Calculated properties

r2SCAN with HSE06 band edges gives a fluorine-on-arsenic substitution in gallium arsenide (GaAs) (at the chemical-potential limit giving the lowest formation energy, Δμ(F) = -3.88 eV, Δμ(As) = -0.9 eV (elemental references)) (remark: not checked against measurements) a defect formation energy ΔHD,q (q = -1, EF = EV) of 3.69 eV and a defect formation energy ΔHD,q (q = -3, EF = EV) of 7.25 eV.